{"compound": "asymmetric 22.6° grain boundary (13 -11 3)/(7 13 -9) (Σ13) in fluorite NiSi2", "method": "r2SCAN", "circumradius of the largest empty Delaunay sphere through the nuclei [Å]": 2.42}
{"compound": "ZrO₂ in the polar orthorhombic Pca2_1 structure with La replacing 6.25% and Al replacing 6.25% of the cations, charge-balanced by vacancies on 3.12% of the O sites", "system": "unstressed, disorder represented by a single Zr₂₈La₂Al₂O₆₂ quasirandom cell", "method": "r²SCAN+rVV10", "remark": "the polar phase is strongly distorted", "volume/cation [Å³]": 34.45, "⟨δ_polar⟩ of the anions from fluorite sites [Å]": 0.211}
{"compound": "otherwise H-terminated Si(001)-2×1", "system": "band of the rock of SiH3 bonded to Ge (2 modes per cell) at the reacting site after the step SiH4(g) → SiH3* + H* (at the two atoms of one dimer (bare Ge and bare Ge)), 2.4 nm² supercell", "method": "PBEsol", "remark": "the product may have lower forms", "intensity-weighted average harmonic wavenumber [cm^-1]": 478}
{"compound": "interstitial Cu in amorphous Cu₅₀Zr₅₀", "system": "largest interstitial voids as initial sites, relaxed, arithmetic mean over sites", "method": "r2SCAN", "remark": "a learned potential made the glass", "Bader charge of Cu at rest [e]": -1.33, "Bader volume of Cu at rest [Å³]": 18.2, "local moment on the Cu atom at its resting site [Bohr magnetons]": 0.0, "first-neighbour distance of the Cu atom at its local energy minimum [Å]": 2.42}